Simulation summary

r²SCAN run on Ir19Mg10B16 [I-43m] finished: cell volume per atom = 13 Å3/atom
r²SCAN run on InAgMg3 [Pm-3m] finished: cell volume per atom = 21 Å3/atom
r²SCAN run on PtCoMoV [Pmmm] finished: cell volume per atom = 14 Å3/atom
r²SCAN run on HfNiIrGa [I-4m2] finished: cell volume per atom = 15 Å3/atom
r2SCAN+U run on MoCr14O24 [P-1] finished: cell volume per atom = 10 Å3/atom
r²SCAN run on Mg3Rh3Bi [R-3m] finished: cell volume per atom = 18 Å3/atom
r²SCAN run on Sn2AgPtLa [P4/nmm] finished: cell volume per atom = 24 Å3/atom
r²SCAN run on Sn5Au6Ce3 [Pmmn] finished: cell volume per atom = 23 Å3/atom
r²SCAN run on RuLa5Si2 [Pbam] finished: cell volume per atom = 29 Å3/atom
r²SCAN run on Ti2LaBa3O9 [P-3m1] finished: cell volume per atom = 15 Å3/atom
r²SCAN run on La5ZnSi3 [P-62m] finished: cell volume per atom = 28 Å3/atom
r2SCAN+rVV10 run on C16H12Cl4N2 [P21/c] finished: cell volume per atom = 11 Å3/atom
r²SCAN run on Cu2Rh2Ni7 [P-1] finished: cell volume per atom = 11 Å3/atom
r²SCAN run on Zn5Cu6Hf [Cmmm] finished: cell volume per atom = 13 Å3/atom
r²SCAN run on RbLi4Ag3F12 [Im-3] finished: cell volume per atom = 12 Å3/atom
r²SCAN run on AuNi [P4/nmm] finished: cell volume per atom = 14 Å3/atom